Computed values

crystal	system	functional	remark	result
single hafnium solute atom on a substitutional site 3.7 Å below the (100) surface of rhodium	-	BEEF-vdW on rescaled rev-vdW-DF2 geometries	the same calculation in rev-vdW-DF2 missed its lab check on pure metals	substitutional formation energy E_form (Hf supplied by solid hafnium, Rh removed to solid rhodium) -2.34 eV
Cl in place of one Ti atom in the top plane of the Si/Ti-terminated C54-TiSi2(131) surface	a < b < c setting, Cl relaxes off-site	r²SCAN+rVV10 on rescaled rev-vdW-DF2 geometries	the same calculation in rev-vdW-DF2 missed its lab check on pure metals; metastable, as the impurity lies lower away from the site	substitution energy of Cl for Ti (Cl referenced to gas-phase HCl minus ½ H2, Ti to solid Ti) 0.64 eV
B in place of one Si atom 3.1 Å below the Ni-terminated δ-Ni2Si(100) surface	axes b < a < c	BEEF-vdW on rescaled rev-vdW-DF2 geometries	the same calculation in rev-vdW-DF2 missed its lab check on pure metals; the clean slab may be magnetic	energy change on replacing one silicon atom with boron drawn from gaseous BH3 less 3/2 H2, the removed atom going to solid silicon 0.46 eV
substitutional Ge atom in the top layer of W(110)	-	r²SCAN+rVV10 on rescaled rev-vdW-DF2 geometries	the same calculation in rev-vdW-DF2 missed its lab check on pure metals	substitutional formation energy E_form (Ge supplied by solid germanium, W removed to solid tungsten) -1.19 eV; segregation energy relative to the equivalent site 4.4 Å below the surface (negative if this site is favored) -2.36 eV
single B_Ru defect on a site 0.8 Å under the stepped (10-15) surface of Ru	-	RPBE on rescaled rev-vdW-DF2 geometries	the same calculation in rev-vdW-DF2 missed its lab check on pure metals	energy change on replacing one ruthenium atom with boron drawn from gaseous BH3 less 3/2 H2, the removed atom going to solid ruthenium -0.21 eV; segregation energy relative to the equivalent site 3.9 Å below the surface (negative if this site is favored) -1.27 eV
single Hf-for-Cu substitution 1.0 Å under the terminating Al plane of θ-CuAl2(001)	-	BEEF-vdW on rescaled rev-vdW-DF2 geometries	the same calculation in rev-vdW-DF2 missed its lab check on pure metals; a whole plane shifted sideways, so it may depend on the slab's size	substitutional formation energy E_form (Hf supplied by solid hafnium, Cu removed to solid copper) 0.62 eV
B in place of one Co atom 3.8 Å below the Si-terminated CoSi2(111) surface	-	RPBE on rescaled rev-vdW-DF2 geometries	the same calculation in rev-vdW-DF2 missed its lab check on pure metals; the thin clean slab is slightly more stable with its upper planes slid	formation energy of substitutional B on the Co site relative to BH3(g) − 3/2 H2(g) and ferromagnetic Co(s) 0.80 eV
substitutional W atom in the top layer of Mo(111)	-	BEEF-vdW on rescaled rev-vdW-DF2 geometries	the same calculation in rev-vdW-DF2 missed its lab check on pure metals	substitutional formation energy E_form (W supplied by solid tungsten, Mo removed to solid molybdenum) 0.47 eV; segregation energy relative to the equivalent site 5.2 Å below the surface (negative if this site is favored) 0.44 eV